[r²SCAN] Ca5Si3/Si(110), with interfacial Ga: interfacial energy = 0.43 J/m^2
[r²SCAN] RuAl/ZnS(110): interfacial energy = 1.08 J/m^2
[r²SCAN] Hf2Si on Si(001), with segregated Ga: interfacial energy = 1.07 J/m^2
[r²SCAN] VSn2 on ZnO(10-10): interfacial energy = 0.80 J/m^2
[r²SCAN] LaIr2/BeTe(110): interfacial energy = -0.19 J/m^2
[r²SCAN] W/ZnTe(110): interfacial energy = 2.29 J/m^2
[r²SCAN] HfAl3 on Cd2SeTe(110): interfacial energy = 0.82 J/m^2
[r²SCAN] Rh2Sn/Cd2SeTe(110): interfacial energy = 0.84 J/m^2